Compound  Space group  System  Theory  Average volume per atom [Å³ per atom]
AuCCuSc2  No. 123  at 4 GPa  MS-PBEl  15